* InPd [Pm-3m], Mo substituting for Pd (Mo_Pd), 1 of 16 replaced: r2SCAN+SOC electronic DOS in a window of about ±0.4 eV centered on the Fermi energy 0.331 states/eV per atom
* SnIrLa [P31m], In substituting for Sn (In_Sn), 1 of 9 replaced: vdW-DF-cx electronic DOS in a window of about ±0.4 eV centered on the Fermi energy 0.610 states/eV per atom